Simulation summary

orthorhombic Ag₂Na₂Cl₃Br in Pmm2, +2.4% biaxial strain in the (001) plane, other dimensions held
functional: DFT (PBE)
elastic strain energy: 4.525 meV per atom
direction-averaged in-plane stress σip (positive for tension): 1.396 GPa

monoclinic AgCrO₂ in C2/m, +1.5% biaxial strain in the (010) plane
functional: SevenNet-l3i5 (machine-learned potential)
remark: doubtful
elastic strain energy: 4.518 meV per atom
direction-averaged in-plane stress σip (positive for tension): 3.804 GPa

orthorhombic HfGeO₄ in Cmmm, -3% biaxial strain in the (001) plane
functional: SevenNet-l3i5 (machine-learned potential)
elastic strain energy: 24.24 meV per atom
direction-averaged in-plane stress σip (positive for tension): -11.98 GPa

Ga3AlN4 in P3m1, +0.8% uniaxial strain along [0001]
functional: GFN1-xTB (tight binding)
elastic strain energy: 0.451 meV per atom
σ (uniaxial, tension positive): 1.388 GPa

monoclinic KFeTe₂ in C2/c, -1.5% biaxial strain in the (010) plane
functional: PBE+U
remark: doubtful: it includes the strain energy of another functional's geometry
elastic strain energy: 10.56 meV per atom

NaCdSb in Pnma, -1.2% biaxial strain in the (100) plane
functional: r2SCAN+D3(BJ)
elastic strain energy: 2.287 meV per atom
direction-averaged in-plane stress σip (positive for tension): -1.200 GPa

monoclinic GaAlSb₂ in Cm, +0.8% biaxial strain in the (001) plane
functional: DFT-LDA
elastic strain energy: 1.080 meV per atom
direction-averaged in-plane stress σip (positive for tension): 0.788 GPa

triclinic Zr₇P₄O₈ in P1̄, +1.5% uniaxial strain along [010]
functional: SevenNet-0 (machine-learned potential)
elastic strain energy: 0.603 meV per atom
σ (uniaxial, tension positive): 0.787 GPa

KNbO3 in Pm-3m, +0.75% biaxial strain in the (001) plane
functional: PET-OMAD-S (machine-learned potential)
elastic strain energy: 1.922 meV per atom
direction-averaged in-plane stress σip (positive for tension): 3.164 GPa

monoclinic HfZrN in Pm, +1.5% biaxial strain in the (001) plane
functional: PET-OMat-S (machine-learned potential)
elastic strain energy: 6.109 meV per atom
direction-averaged in-plane stress σip (positive for tension): 3.638 GPa

Na3Cl2Br in P-6m2, -1.5% biaxial strain in the (0001) plane
functional: r2SCAN meta-GGA
elastic strain energy: 2.762 meV per atom
direction-averaged in-plane stress σip (positive for tension): -0.939 GPa

Zn2SeTe in P3m1, +3% uniaxial strain along [0001], other dimensions held
functional: Stillinger-Weber (force field)
elastic strain energy: 8.304 meV per atom
σ (uniaxial, tension positive): 3.413 GPa

orthorhombic HfSnS₄ in Cmmm, +1.5% biaxial strain in the (001) plane
functional: MACE-MPA-0 (machine-learned potential)
elastic strain energy: 3.115 meV per atom
direction-averaged in-plane stress σip (positive for tension): 1.419 GPa

tetragonal SrBaZr₂O₆ in P4/mmm, -0.75% uniaxial strain along [100]
functional: PET-OMAD-S+D3(BJ) (machine-learned potential)
elastic strain energy: 0.786 meV per atom
σ (uniaxial, tension positive): -2.395 GPa

trigonal Zn₄Ta₂O₉ in P3̄c1, +1% biaxial strain in the (10-10) plane
functional: SevenNet-l3i5+D3(BJ) (machine-learned potential)
elastic strain energy: 1.485 meV per atom
direction-averaged in-plane stress σip (positive for tension): 2.119 GPa

orthorhombic MgAg₂ in Immm, -1.5% uniaxial strain along [001]
functional: EAM (force field)
remark: doubtful: it relaxed to a cell whose proportions differ from the given one's by over 8%
elastic strain energy: 0.317 meV per atom
σ (uniaxial, tension positive): -0.379 GPa